First-principles data

When a surface Ru atom (bonded to H and 9 Ru, and to S of the adsorbate; 0.1 Å above the adsorbate-free surface's top heavy atom) beside reacted MeSH (split into CH3S (on Ru) and H (on Ru)) on Ru(0001) (clean surface) (coverage = 0.99/nm2) is calculated with r2SCAN+rVV10 (remark: other products may be lower), the bond length Ru-H is 1.83 Å, the shortest bond length Ru-Ru is 2.63 Å, the longest bond length Ru-Ru is 2.79 Å and the bond length Ru-S (to the adsorbate) is 2.29 Å.